At the DFT (r2SCAN) level, monoclinic Zr9N11 (Cm) (NSP calculation) shows an E_form of -1.74 eV/atom. At the r2SCANh level, Ti4SnO10 (P-1) shows a cell volume per atom of 10.7 Å³/atom. At the DFT (r2SCAN) level, triclinic Zn2MgRb2Si2H10 (P-1) shows a ρ_calc of 2.17 g/cm3, a formation energy with respect to competing phases of 58 meV per atom and a cohesive energy Ec of 2.41 eV/atom. According to DFT (r2SCAN), rhombohedral HfSc3C2 (R-3m) (remark: the magnetic order is undecided) has a highest magnetic moment on any atom of 0.43 μ_B, a saturation magnetization of 0.00 T, a spin polarization ratio at the Fermi energy (absolute value) of 0.00 % and an energy gain of the FM state over the most stable alternative spin configuration of -1 meV per magnetic atom. At the DFT (r2SCAN) level, the (201) surface of BeCoAlO4 (Pnma) (no spin) (remark: may be polar) shows a surface energy γ of 2.18 J/m2. At the r2SCANh level, Ag8CuMg15Ga7SnS32 (P1) shows a computed electronic band gap Eg with SOC included of 1.88 eV, a ρ_calc of 3.44 g/cm3 and a formation energy with respect to competing phases of 20 meV per atom. At the DFT (r2SCAN) level, the (001) facet of orthorhombic GaHf2YN (Cmcm) shows a surface energy γ of 1.58 J/m2. At the DFT (r2SCAN) level, Li2MgSiSe4 (I-4) shows a magnetic moment per atom of 0.00 Bohr magnetons per atom. According to DFT (r2SCAN), trigonal HfBeTe (P-3m1) has an E_form of -0.46 eV/atom. At the r2SCAN+U level, orthorhombic TiMnLi2O4 (Imma) shows a cell volume per atom of 9.6 Å³/atom. At the hybrid DFT (HSE06) level, triclinic Ga7Sc23Pt2O48 (P1) shows a computed electronic band gap Eg with SOC included of 2.56 eV, a ρ_calc of 4.86 g/cm3 and a formation energy with respect to competing phases of 44 meV per atom. According to DFT (r2SCAN), the (100) surface of TaNb2O6 (P21/c) has a surface energy γ of 1.43 J/m2. At the r2SCAN+rVV10 level, orthorhombic Ru2Ca2BaO7 (Cmc21) shows a bulk elastic modulus of 167 GPa. According to DFT (r2SCAN), rhombohedral La3CaNaO6 (R-3c) has a ρ_calc of 5.70 g/cm3 and a cohesive energy Ec of 6.16 eV/atom. According to r2SCANh, PtSc15Ge8Se32 (C2/m) has a computed E_gap of 0.71 eV. According to DFT (r2SCAN), a neutral O vacancy defect (VO) in monoclinic IrTiO4 (Pc) (under oxygen-rich conditions) has a ΔEf of 3.52 eV. According to hybrid DFT (HSE06), tetragonal Mo6PbO12 (I4/m) has a magnetic moment per atom of 0.00 Bohr magnetons per atom. At the the study of doping limits (r2SCAN, against HSE06's band edges) level, rhombohedral cadmium orthosilicate (R-3) shows a p-type pinning level E_pin − E_VBM of 2.02 eV and an E_CBM − E_pin for n-type doping of -0.40 eV. At the DFT (r2SCAN) level, hexagonal Ta2TiCsS6 (P63/mcm) shows a bulk elastic modulus of 35 GPa. According to DFT (r2SCAN), ScTc2 (Fd-3m) has a magnetic moment per atom of 0.00 Bohr magnetons per atom. According to r2SCAN+rVV10, triclinic Cs2C14As3 (P-1) has a cell volume per atom of 20.1 Å³/atom. According to DFT (r2SCAN), cubic Au2MgSc (Fm-3m) has a G of 38 GPa and a modulus of elasticity in tension of 103 GPa. At the DFT (r2SCAN) level, Mo6Se7 (R3) shows a G of 14 GPa and a modulus of elasticity in tension of 37 GPa. According to hybrid DFT (HSE06), ScInTiO5 (Pnma) has a computed Eg^dir of 4.55 eV, a computed electronic band gap Eg with SOC included of 4.55 eV, a ρ_calc of 5.17 g/cm3 and a formation energy with respect to competing phases of 40 meV per atom.